Calculated properties

With LDA, we obtain for the titanium palladium germanide TiPdGe (P-6m2, #187) (remark: doubtful: it includes the strain energy of another functional's geometry) an energy difference ΔE with respect to the Pnma phase of 75.80 meV/atom.
Calculations on HfSe2 (Pa-3) with PET-OMat-S (machine-learned potential) (remark: doubtful: it includes the strain energy of another functional's geometry) yield an energy difference ΔE with respect to the Pnma phase of 51.60 meV/atom.
With WC, we obtain for HfPtGe (P63mc) (remark: doubtful: it includes the strain energy of another functional's geometry) an energy difference ΔE with respect to the Pnma phase of 38.71 meV/atom.
With RPA@r2SCAN, we obtain for the zirconium germanide ZrGe (F-43m, #216) an energy difference ΔE with respect to the Pnma phase of 1139 meV/atom.